r²SCAN+rVV10 gives a (0001) slab in vacuum with 7 cation layers cleaved from bulk wurtzite GaN (space group P6_3mc) (2×2 slab, 3 OH⁻ on the positive face and 3 H⁺ on the negative face, 1 Sc on the Ga sublattice per 35 Å² cell, in the outermost cation layer next to the OH⁻-covered face) (remark: not checked against measurements) a solution energy (taking up rock-salt ScN and giving off wurtzite GaN) of -0.798 eV per Sc.

LDA on r²SCAN+rVV10 geometries predicts that a free-standing (101) film of 6 cation layers cut from anatase (I41/amd) TiO2 (2×1 cell, bare, doped with 2 Sc for Ti and 1 O vacancy per 39 Å² cell, dopants in the outermost cation layer) (remark: not checked against measurements) has a solution energy (taking up bixbyite Sc2O3 and giving off rutile TiO2) of 0.823 eV per Sc and a vacuum-level offset of the doped film minus that of the undoped film (dopant-side face relative to the opposite face) of -0.63 eV.